DFT results

Task: estimate the GGA-PBE result for cubic ordered Cs$_{0.25}$Li$_{0.75}$F in Pm-3m (remark: doubtful: the cell and its end members may not have kept one structure).
Answer: energy of mixing from LiF and CsF in the Fm-3m structure 576.2 meV/atom